DFT results

At the PET-MAD-S 1.6 (machine-learned potential) level, Al5 As5 Ga2 P2 (space group R3m, rhombohedral) (remark: without LO-TO splitting) shows a highest optical phonon frequency at Γ of 448 cm-1.
According to r2SCAN, Co3 Fe4 Ni1 (space group Cmmm, orthorhombic) has a V/N of 11.4 Å³ per atom.
According to LDA, KSbO3 (space group R-3) has a C33 of 100.4 GPa, a C44 of 26.94 GPa, a Poisson's ratio (Voigt–Reuss–Hill average) of 0.301, a longitudinal sound speed in the polycrystalline material of 5.273 km/s, a polycrystalline transverse sound velocity of 2.813 km/s and a Debye characteristic temperature from elastic data of 378.7 K.
According to SevenNet-0 (machine-learned potential), Mo1 Ni1 Si1 (space group F-43m, cubic) has a formation enthalpy of -0.13 eV per atom.
According to PBE+D3(BJ), S2 Zr1 (space group P-3m1, trigonal) (under an applied pressure of 3 GPa) has a V/N of 20.3 Å³ per atom.
At the GFN1-xTB (tight binding) level, Ge1 O8 Ti3 (space group Cm, monoclinic) (remark: doubtful: it relaxed to a cell whose proportions differ from the given one's by over 8%) shows an average electron effective mass of 1.61 m_0.
At the SevenNet-0 (machine-learned potential) level, wurtzite GaN (space group P6_3mc, hexagonal) (+2.4% (0001) biaxial strain) shows an energy difference ΔE with respect to the unstrained lattice of 15.33 meV/atom and a mean in-plane stress σ_∥ (positive = tensile) of 8.362 GPa.
According to GLLB-SC, cubic RbPbCl3 (under an applied pressure of 1 GPa) has an average electron effective mass of 0.29 m_0.